Simulation summary

Crystal; System; Theory; Remark; Result
further O atom added to Rh(111) with an existing O coverage of 7.9 atoms nm⁻²; 1.01 nm² cell; r²SCAN+rVV10//rev-vdW-DF2; "the same calculation in rev-vdW-DF2 missed its lab check on clean surfaces; the slab's lower magnetic state isn't used"; "formation energy (against H2O(g) and H2(g)) 1.22 eV; change in adsorption energy from the clean surface (positive if weaker) 1.05 eV"
Ir(CH₃C(O)CC(CH₃)O) surface species on the (111) facet of Ir; -; r²SCAN+rVV10//rev-vdW-DF2; the same calculation in rev-vdW-DF2 missed its lab check; formation energy (against Ir(s), CH4(g), H2O(g) and H2(g)) 6.27 eV
RuOCp adsorbed on Ru(10-15); -; RPBE//rev-vdW-DF2; the same calculation in rev-vdW-DF2 missed its lab check; formation energy (against Ru(s), CH4(g), H2O(g) and H2(g)) 5.44 eV
oxygen interstitial (O_i) in amorphous InGaZnO₄; at a site where it rests at charge 0 as a peroxide ion, with O bonded to Ga at 1.96 Å, Zn at 2.07 Å, In at 2.38 Å, and O bonded to Ga at 2.05 Å, Ga at 2.12 Å, In at 2.38 Å, Fermi level at the conduction band minimum, against ½O2; DFT-HSE06; "a learned potential made the glass; not checked against measurements, and a related check on crystals missed; one site in one model"; formation energy (charge 0) 0.78 eV
WH2Cp adsorbed on W(110); -; r²SCAN+rVV10//rev-vdW-DF2; the same calculation in rev-vdW-DF2 missed its lab check; formation energy (against W(s), CH4(g) and H2(g)) 3.68 eV
cyclo[CCHCHCHCHCH] adsorbed on Mo(110); -; RPBE//rev-vdW-DF2; the same calculation in rev-vdW-DF2 missed its lab check; formation energy (against CH4(g) and H2(g)) 6.87 eV
single N₂ molecule in an interstitial position in amorphous 3:1 In-Ga oxide; at a site beside a void where it rests at charge 0 as an N2 molecule, with N bonded to In at 2.40 Å, and N bonded to no metal, Fermi level at the conduction band minimum, against N2 gas; DFT-r2SCAN; "a learned potential made the glass; not checked against measurements; without dispersion; one site in one model; includes a lasting rearrangement of the glass"; formation energy (charge 0) 1.48 eV
Cl interstitial in amorphous In-Ga-Zn-O (In:Ga:Zn = 1:1:2); at a site where it rests at charge -1 as a chloride ion, with Cl bonded to Zn at 2.37 Å, In at 2.68 Å, Fermi level at the conduction band minimum, against ½Cl2; HSE06 (relaxed in HSE06); "a learned potential made the glass; not checked against measurements; one site in one model"; formation energy (charge -1) -1.54 eV